First-principles data

formula  system  theory  remark  result
reaction Ru(EtCp)2* + H* → Ru(EtCp)* + EtCpH* on Ru(0001) precovered with 5.0 H per nm²  1.59 nm² cell, EtCpH: 1-ethylcyclopentadiene  harmonic transition-state theory on r²SCAN+rVV10//rev-vdW-DF2  the same calculation in rev-vdW-DF2 missed its lab check on clean surfaces' barriers; the search may have missed a lower arrangement of the layer; only an estimate, as no saddle converged; may be too fast, as any rise to the separated fragments isn't counted  log10 of the forward rate constant in s⁻¹ at 200 °C, per site at unit coverages -8.7; log10 of the forward rate constant in s⁻¹ at 300 °C, per site at unit coverages -5.0; log10 of the forward rate constant in s⁻¹ at 400 °C, per site at unit coverages -2.4
dissociation of adsorbed HBr into adsorbed Br and H on Mo(111)  -  harmonic transition-state theory on RPBE//rev-vdW-DF2  the saddle is mainly another motion than the bond's breaking  log10 of the forward rate constant in s⁻¹ at 200 °C 12.8; log10 of the forward rate constant in s⁻¹ at 300 °C 12.9; log10 of the forward rate constant in s⁻¹ at 400 °C 12.9; log10 of the reverse rate coefficient in s⁻¹ per surface site at 300 °C, for unit coverages of the reacting species -7.5; log10 of the reaction probability per incident gas molecule at 300 °C -1.5
reaction (Cp)* → CHCHCHCHCH* on Rh(111) precovered with 4.0 CO per nm²  1.01 nm² cell  harmonic transition-state theory on RPBE//rev-vdW-DF2  -  log10 of the forward rate constant in s⁻¹ at 200 °C 0.7; log10 of the forward rate constant in s⁻¹ at 300 °C 2.8; log10 of the forward rate constant in s⁻¹ at 400 °C 4.4; base-10 logarithm of the reverse reaction rate constant in s⁻¹ at 300 °C 7.6
MoSi2(10-11) surface reaction CHCHCHCHC* → CCHCHCHC* + H* (hexagonal crystal structure, Si-terminated slab)  -  harmonic transition-state theory on RPBE//rev-vdW-DF2  -  log10 of the forward rate constant in s⁻¹ at 200 °C -4.4; log10 of the forward rate constant in s⁻¹ at 300 °C -1.2; log10 of the forward rate constant in s⁻¹ at 400 °C 1.0; log10 of the reverse rate coefficient in s⁻¹ per surface site at 300 °C, for unit coverages of the reacting species 0.2
surface step SiH(ads) → H(ads) + Si(ads) on TaSi2(10-12) with Si termination  -  harmonic transition-state theory on rev-vdW-DF2  this method missed its lab check on barriers  log10 of the forward rate constant in s⁻¹ at 200 °C 7.2; log10 of the forward rate constant in s⁻¹ at 300 °C 8.2; log10 of the forward rate constant in s⁻¹ at 400 °C 8.9; log10 of the reverse rate coefficient in s⁻¹ per surface site at 300 °C, for unit coverages of the reacting species 8.4
the reaction Ir(EtCp)(cod)* → Ir(cyclo[CCH2CH2CHCHCH2CH2CH])(EtCp)* + H* on Ir(111) precovered with 7.4 O per nm²  1.61 nm² cell, cod: 1,5-cyclooctadiene  harmonic transition-state theory on optB88-vdW//rev-vdW-DF2  the same calculation in rev-vdW-DF2 missed its lab check on clean surfaces' barriers; includes a transfer of charge that depends on the cell, and is probably overstated; may be too fast, as any rise to the separated fragments isn't counted  log10 of the forward rate constant in s⁻¹ at 200 °C 1.5; log10 of the forward rate constant in s⁻¹ at 300 °C 3.5; log10 of the forward rate constant in s⁻¹ at 400 °C 4.9
the reaction SiCH3* → CH3* + Si* on Si-terminated C54-TiSi2(111)  -  harmonic transition-state theory on rev-vdW-DF2  this method missed its lab check on barriers; the surface itself rearranges  log10 of the forward rate constant in s⁻¹ at 200 °C -1.7; log10 of the forward rate constant in s⁻¹ at 300 °C 0.8; log10 of the forward rate constant in s⁻¹ at 400 °C 2.6; log10 of the reverse rate coefficient in s⁻¹ per surface site at 300 °C, for unit coverages of the reacting species 4.2
Ta(NH)F5* → TaF5* + NH* on the N-terminated ε-TaN(10-11) surface  -  harmonic transition-state theory on RPBE//rev-vdW-DF2  the barrier may be far too high, as the path may not begin at the reactant's lowest pose  log10 of the forward rate constant in s⁻¹ at 200 °C 6.2; log10 of the forward rate constant in s⁻¹ at 300 °C 7.4; log10 of the forward rate constant in s⁻¹ at 400 °C 8.3; log10 of the reverse rate coefficient in s⁻¹ per surface site at 300 °C, for unit coverages of the reacting species -1.0